First-principles data

Calculations on Ti3Pd5 in P4/mmm with DFT-r2SCAN yield an incompressibility of 177 GPa.

Calculations on Ba3ScN3 in P63/m with DFT-r2SCAN yield an incompressibility of 37 GPa.

Calculations on PtAu in R-3m with DFT-r2SCAN yield an incompressibility of 210 GPa.

With DFT-r2SCAN, we obtain for La4Al2O in I4/mmm an incompressibility of 54 GPa.